Calculated properties

disilicon dinitride oxide (space group #36), nitrogen vacancy, total magnetization (μB): 0 for q = +3, 1 for q = +2; DD-r2SCAN (remark: the same atoms are lower as another defect; one charge is never the lowest (negative U); such values missed their lab check); Franck–Condon shift d$_{FC}$ in charge state +3, from the geometry of charge state +2 2.21 eV; Franck–Condon shift d$_{FC}$ in charge state +2, from the geometry of charge state +3 2.89 eV
alpha-alumina (space group #167), iridium in an interstitial position, total magnetization (μB): 0 for q = +1, 1 for q = 0; DD-r2SCAN (remark: one charge is never the lowest (negative U); such values missed their lab check); Franck–Condon shift d$_{FC}$ in charge state +1, from the geometry of charge state 0 2.25 eV; mean number of phonons emitted (Huang–Rhys factor) on relaxing in charge state +1 from the charge 0 geometry 67; energy of the effective phonon mode at charge +1, 1D configuration coordinate for the +1/0 transition 29 meV; Franck–Condon shift d$_{FC}$ in charge state 0, from the geometry of charge state +1 2.23 eV; mean number of phonons emitted (Huang–Rhys factor) on relaxing in charge state 0 from the charge +1 geometry 77; energy of the effective phonon mode at charge 0, 1D configuration coordinate for the +1/0 transition 25 meV
monoclinic HfO2 (space group P21/c), Co on Hf's site, net spin 2 μB at charge +1 and 3 μB at charge 0, in a metastable form at charge 0; DFT-HSE06 (remark: the same atoms are lower as another defect; the spin is unsure; a lower electronic state was found; such values missed their lab check); Franck–Condon shift d$_{FC}$ in charge state +1, from the geometry of charge state 0 1.04 eV; mean number of phonons emitted (Huang–Rhys factor) on relaxing in charge state +1 from the charge 0 geometry 22; energy of the effective phonon mode at charge +1, 1D configuration coordinate for the +1/0 transition 41 meV; Franck–Condon shift d$_{FC}$ in charge state 0, from the geometry of charge state +1 1.16 eV; mean number of phonons emitted (Huang–Rhys factor) on relaxing in charge state 0 from the charge +1 geometry 26; energy of the effective phonon mode at charge 0, 1D configuration coordinate for the +1/0 transition 38 meV
InGaZnO4 (space group P2/m), vacancy of O next to interstitial H, with its cations ordered, on the O site with 1 Ga + 3 In neighbours at a mean 2.15 Å, net spin 0 μB at charge +3 and 1 μB at charge +2, in a metastable form at charge +2; DFT-r2SCAN (remark: one charge is never the lowest (negative U); the pair isn't bound at some charges; such values missed their lab check); Franck–Condon shift d$_{FC}$ in charge state +3, from the geometry of charge state +2 0.78 eV; mean number of phonons emitted (Huang–Rhys factor) on relaxing in charge state +3 from the charge +2 geometry 30; energy of the effective phonon mode at charge +3, 1D configuration coordinate for the +3/+2 transition 20 meV; energy of the effective phonon mode at charge +2, 1D configuration coordinate for the +3/+2 transition 16 meV; 0 K emission peak width (FWHM) for capture of a VBM hole by the +2 charge state 0.41 eV
wurtzite gallium nitride (space group #186), tungsten in an interstitial position, total magnetization (μB): 1 for q = +1, 0 for q = 0; HISS (remark: the same atoms are lower as another defect; such values missed their lab check); Franck–Condon shift d$_{FC}$ in charge state +1, from the geometry of charge state 0 0.54 eV; mean number of phonons emitted (Huang–Rhys factor) on relaxing in charge state +1 from the charge 0 geometry 16; energy of the effective phonon mode at charge +1, 1D configuration coordinate for the +1/0 transition 28 meV; Franck–Condon shift d$_{FC}$ in charge state 0, from the geometry of charge state +1 0.56 eV; mean number of phonons emitted (Huang–Rhys factor) on relaxing in charge state 0 from the charge +1 geometry 16; energy of the effective phonon mode at charge 0, 1D configuration coordinate for the +1/0 transition 28 meV
beta-silicon nitride, arsenic dopant on a nitrogen site, at the N site with 3 Si neighbors (average distance 1.74 Å), spin moment 0 μB in the -2 charge state and 1 μB in the -3 charge state; DD-r2SCAN (remark: it has rearranged away from the named sites; one charge is never the lowest (negative U); such values missed their lab check); Franck–Condon shift d$_{FC}$ in charge state -2, from the geometry of charge state -3 1.25 eV; mean number of phonons emitted (Huang–Rhys factor) on relaxing in charge state -2 from the charge -3 geometry 49; energy of the effective phonon mode at charge -2, 1D configuration coordinate for the -2/-3 transition 22 meV; Franck–Condon shift d$_{FC}$ in charge state -3, from the geometry of charge state -2 1.22 eV; mean number of phonons emitted (Huang–Rhys factor) on relaxing in charge state -3 from the charge -2 geometry 48; energy of the effective phonon mode at charge -3, 1D configuration coordinate for the -2/-3 transition 22 meV
α-quartz SiO2 (space group P3221), vacancy of Si, net spin 1 μB at charge -3 and 0 μB at charge -4, in a metastable form at charge -4; HISS (remark: an unsure charge correction; from an extrapolated curve; such values missed their lab check); Franck–Condon shift d$_{FC}$ in charge state -3, from the geometry of charge state -4 2.49 eV
diamond cubic Si (space group Fd-3m), S on Si's site, net spin 1 μB at charge +1 and 0 μB at charge 0; DFT-r2SCAN (remark: such values missed their lab check); Franck–Condon shift d$_{FC}$ in charge state +1, from the geometry of charge state 0 0.02 eV; mean number of phonons emitted (Huang–Rhys factor) on relaxing in charge state +1 from the charge 0 geometry 0.46; energy of the effective phonon mode at charge +1, 1D configuration coordinate for the +1/0 transition 36 meV; Franck–Condon shift d$_{FC}$ in charge state 0, from the geometry of charge state +1 0.02 eV; mean number of phonons emitted (Huang–Rhys factor) on relaxing in charge state 0 from the charge +1 geometry 0.45; energy of the effective phonon mode at charge 0, 1D configuration coordinate for the +1/0 transition 36 meV
4H-silicon carbide, tantalum in an interstitial position, total magnetization (μB): 0 for q = +1, 1 for q = 0; DFT-HSE06 (remark: a lower electronic state was found; such values missed their lab check); Franck–Condon shift d$_{FC}$ in charge state +1, from the geometry of charge state 0 0.54 eV; mean number of phonons emitted (Huang–Rhys factor) on relaxing in charge state +1 from the charge 0 geometry 21; energy of the effective phonon mode at charge +1, 1D configuration coordinate for the +1/0 transition 23 meV; Franck–Condon shift d$_{FC}$ in charge state 0, from the geometry of charge state +1 0.47 eV; mean number of phonons emitted (Huang–Rhys factor) on relaxing in charge state 0 from the charge +1 geometry 12; energy of the effective phonon mode at charge 0, 1D configuration coordinate for the +1/0 transition 34 meV
wurtzite aluminum nitride, nitrogen vacancy, total magnetization (μB): 1 for q = +2, 0 for q = +1; DFT-HSE06 (remark: such values missed their lab check); Franck–Condon shift d$_{FC}$ in charge state +2, from the geometry of charge state +1 1.06 eV; mean number of phonons emitted (Huang–Rhys factor) on relaxing in charge state +2 from the charge +1 geometry 31; energy of the effective phonon mode at charge +2, 1D configuration coordinate for the +2/+1 transition 30 meV; Franck–Condon shift d$_{FC}$ in charge state +1, from the geometry of charge state +2 1.23 eV; mean number of phonons emitted (Huang–Rhys factor) on relaxing in charge state +1 from the charge +2 geometry 28; energy of the effective phonon mode at charge +1, 1D configuration coordinate for the +2/+1 transition 39 meV
wurtzite zinc oxide, zinc vacancy, total magnetization (μB): 2 for q = 0, 1 for q = -1; HISS (remark: such values missed their lab check); Franck–Condon shift d$_{FC}$ in charge state 0, from the geometry of charge state -1 0.91 eV; mean number of phonons emitted (Huang–Rhys factor) on relaxing in charge state 0 from the charge -1 geometry 29; energy of the effective phonon mode at charge 0, 1D configuration coordinate for the 0/-1 transition 27 meV; Franck–Condon shift d$_{FC}$ in charge state -1, from the geometry of charge state 0 1.08 eV; mean number of phonons emitted (Huang–Rhys factor) on relaxing in charge state -1 from the charge 0 geometry 29; energy of the effective phonon mode at charge -1, 1D configuration coordinate for the 0/-1 transition 33 meV
β-gallium oxide, gallium vacancy, gallium site having 4 oxygen neighbours, mean distance 1.84 Å, excess of spin-up over spin-down worth 1 μB at charge -2 and 0 μB at charge -3, charge -2 relaxed to a metastable form; DFT-HSE06 (remark: one charge is never the lowest (negative U); such values missed their lab check); Franck–Condon shift d$_{FC}$ in charge state -2, from the geometry of charge state -3 0.92 eV; mean number of phonons emitted (Huang–Rhys factor) on relaxing in charge state -2 from the charge -3 geometry 24; energy of the effective phonon mode at charge -2, 1D configuration coordinate for the -2/-3 transition 31 meV; Franck–Condon shift d$_{FC}$ in charge state -3, from the geometry of charge state -2 1.44 eV; mean number of phonons emitted (Huang–Rhys factor) on relaxing in charge state -3 from the charge -2 geometry 37; energy of the effective phonon mode at charge -3, 1D configuration coordinate for the -2/-3 transition 35 meV
HfSiO4 (space group I41/amd), vacancy of Si, net spin 4 μB at charge +2 and 3 μB at charge +1, in a metastable form at charge +1; DFT-r2SCAN (remark: the same atoms are lower as another defect; from an extrapolated curve; such values missed their lab check); Franck–Condon shift d$_{FC}$ in charge state +2, from the geometry of charge state +1 1.11 eV
bixbyite indium oxide, vanadium dopant on an indium site, at the In site with 6 O neighbors (average distance 2.19 Å), spin moment 1 μB in the +1 charge state and 2 μB in the 0 charge state; DD-r2SCAN (remark: such values missed their lab check); Franck–Condon shift d$_{FC}$ in charge state +1, from the geometry of charge state 0 1.11 eV; mean number of phonons emitted (Huang–Rhys factor) on relaxing in charge state +1 from the charge 0 geometry 21; energy of the effective phonon mode at charge +1, 1D configuration coordinate for the +1/0 transition 51 meV; Franck–Condon shift d$_{FC}$ in charge state 0, from the geometry of charge state +1 1.27 eV; mean number of phonons emitted (Huang–Rhys factor) on relaxing in charge state 0 from the charge +1 geometry 26; energy of the effective phonon mode at charge 0, 1D configuration coordinate for the +1/0 transition 46 meV
zinc-blende Si$_{0.5}$Ge$_{0.5}$, fluorine in an interstitial position, ordered alloy, total magnetic moment 0 μB for q = +1 and 1 μB for q = 0; HISS (remark: the same atoms are lower as another defect; one charge is never the lowest (negative U); such values missed their lab check); Franck–Condon shift d$_{FC}$ in charge state +1, from the geometry of charge state 0 0.36 eV; mean number of phonons emitted (Huang–Rhys factor) on relaxing in charge state +1 from the charge 0 geometry 16; energy of the effective phonon mode at charge +1, 1D configuration coordinate for the +1/0 transition 22 meV; energy of the effective phonon mode at charge 0, 1D configuration coordinate for the +1/0 transition 17 meV; 0 K emission peak width (FWHM) for capture of a VBM hole by the 0 charge state 0.19 eV
m-zirconia, sulfur dopant on an oxygen site, oxygen site having 3 zirconium neighbours, mean distance 2.09 Å, excess of spin-up over spin-down worth 0 μB at charge +6 and 1 μB at charge +5, charge +5 relaxed to a metastable form; HISS (remark: it has rearranged away from the named sites; one charge is never the lowest (negative U); an unsure charge correction; such values missed their lab check); Franck–Condon shift d$_{FC}$ in charge state +6, from the geometry of charge state +5 1.07 eV; mean number of phonons emitted (Huang–Rhys factor) on relaxing in charge state +6 from the charge +5 geometry 21; energy of the effective phonon mode at charge +6, 1D configuration coordinate for the +6/+5 transition 43 meV; Franck–Condon shift d$_{FC}$ in charge state +5, from the geometry of charge state +6 0.87 eV; mean number of phonons emitted (Huang–Rhys factor) on relaxing in charge state +5 from the charge +6 geometry 18; energy of the effective phonon mode at charge +5, 1D configuration coordinate for the +6/+5 transition 41 meV
diamond-cubic germanium, hydrogen in an interstitial position next to substitutional carbon, total magnetic moment 1 μB for q = 0 and 0 μB for q = -1, metastable configuration at q = 0; DD-r2SCAN (remark: it has rearranged away from the named sites; from an extrapolated curve; such values missed their lab check); Franck–Condon shift d$_{FC}$ in charge state 0, from the geometry of charge state -1 0.22 eV; mean number of phonons emitted (Huang–Rhys factor) on relaxing in charge state 0 from the charge -1 geometry 18